Calculated properties

Ru solute at the Rh Σ5(210)[001] STGB (fcc) (replacing Rh, 6.19 solute atoms per nm²) was studied in r²SCAN + Landauer transport (remark: this method missed its lab check on pure metals' clean boundaries; may not be converged), where its change in specific resistance relative to the clean grain boundary equals 0.126 fΩ m², its area-specific resistance equals 0.435 fΩ m², its mean electron reflection probability equals 50.6 % and its ballistic Landauer conductance per unit area equals 1.164 ×10¹⁵ S/m².
Within LAK + Landauer transport, the C_Si substitutional defect at the (011) twin boundary of MnP-type NiSi (3.01 solutes per nm² of boundary) (remark: the same calculation in r2SCAN missed its lab check on pure metals' clean boundaries; may not be converged) is found to have a change in specific resistance relative to the clean grain boundary of 0.060 fΩ m², an area-specific resistance of 1.94 fΩ m², a mean electron reflection probability of 52.1 % and a ballistic Landauer conductance per unit area of 0.2680 ×10¹⁵ S/m².
interstitial N at the Σ3 (112)[1-10] symmetric tilt grain boundary in L12 Al3Sc (1.22 solutes per nm² of boundary) was studied in LAK + Landauer transport (remark: the same calculation in r2SCAN missed its lab check on pure metals' clean boundaries; may not be converged), where its change in specific resistance relative to the clean grain boundary equals 0.21 fΩ m², its area-specific resistance equals 1.98 fΩ m², its mean electron reflection probability equals 52.6 % and its ballistic Landauer conductance per unit area equals 0.2657 ×10¹⁵ S/m².
Within r²SCAN + Landauer transport, C at the Σ11 (113)[1-10] symmetric tilt grain boundary in fcc Cu (interstitial, 3.14 solute atoms per nm²) (remark: this method missed its lab check on pure metals' clean boundaries) is found to have a change in specific resistance relative to the clean grain boundary of 0.38 fΩ m², an area-specific resistance of 0.445 fΩ m², a mean electron reflection probability of 33.5 % and a ballistic Landauer conductance per unit area of 0.7529 ×10¹⁵ S/m².
phosphorus at the symmetric [001] tilt boundary Σ13 (510) of bcc molybdenum (solute in interstitial positions, 1.32 per nm² of boundary area) was studied in LAK + Landauer transport (remark: the same calculation in r2SCAN missed its lab check on pure metals' clean boundaries; the functionals differ widely on the added resistance; may not be converged), where its change in specific resistance relative to the clean grain boundary equals 0.007 fΩ m², its area-specific resistance equals 0.632 fΩ m², its mean electron reflection probability equals 42.9 % and its ballistic Landauer conductance per unit area equals 0.6796 ×10¹⁵ S/m².
the CsCl-type NiAl Σ3 (111)[1-10] symmetric tilt boundary with Co replacing Al (1.76 solutes per nm² of boundary) was studied in PBEsol + Landauer transport (remark: the same calculation in r2SCAN missed its lab check on pure metals' clean boundaries; what a magnetic solute adds depends strongly on the functional; may not be converged), where its change in specific resistance relative to the clean grain boundary equals 0.381 fΩ m², its area-specific resistance equals 1.06 fΩ m², its mean electron reflection probability equals 53.5 % and its ballistic Landauer conductance per unit area equals 0.5042 ×10¹⁵ S/m².
O_i at the fcc Ir asymmetric Σ75 (3 -4 0)/(2 -11 10) GB (52.2° misorientation) (132 sites prescreened with a machine-learned potential, this one at rank 2 from the most stable, 0.9 solute atoms per square nanometre) was studied in PBEsol + Landauer transport (remark: the same calculation in r2SCAN missed its lab check on pure metals' clean boundaries), where its change in specific resistance relative to the clean grain boundary equals 0.007 fΩ m², its area-specific resistance equals 0.580 fΩ m², its mean electron reflection probability for incidence from the (3 -4 0) grain equals 54.6 %, its mean electron reflection probability for incidence from the (2 -11 10) grain equals 53.9 % and its ballistic Landauer conductance per unit area equals 0.9354 ×10¹⁵ S/m².
Within PBEsol + Landauer transport, zinc substituted on the Cu sublattice at the symmetric (101)[010] tilt grain boundary in θ-CuAl$_2$ (1.08 solutes per nm² of boundary) (remark: the same calculation in r2SCAN missed its lab check on pure metals' clean boundaries; a lower structure of the clean boundary exists; the solute hardly binds there; the solute's site lies off the boundary plane; may not be converged) is found to have a change in specific resistance relative to the clean grain boundary of 0.016 fΩ m², an area-specific resistance of 0.653 fΩ m², a mean electron reflection probability of 39.8 % and a ballistic Landauer conductance per unit area of 0.6088 ×10¹⁵ S/m².